Task: estimate the HSE06 result for Cs2AuF6 (space group I4/mmm).
Answer: theoretical lowest direct bandgap 2.16 eV and theoretical E_gap with SO coupling 2.13 eV

Task: estimate the r2SCAN result for Na2MnVSe4 (space group P2/m).
Answer: average volume per atom 21 Å³ per atom

Task: estimate the r2SCAN result for the 193Ir nuclear gamma resonance (NGR) spectrum of Y2Ir5GeB2 (space group P4/mbm).
Answer: mean isomer shift δ with respect to metallic iridium -0.25 mm/s

Q: What does r2SCAN give for CaMgAgGe2 (space group I-4m2) (remark: metallic, and in good metals electrons carry most of the heat)?
A: The ratio of bulk to shear moduli (K/G) is 1.66, the v_l is 4.75 km s⁻¹, the transverse sound velocity is 2.74 km s⁻¹, the average sound velocity is 3.05 km s⁻¹, the Debye temperature θ_D is 329 K and the minimum lattice contribution to the thermal conductivity is 0.75 W/m-K.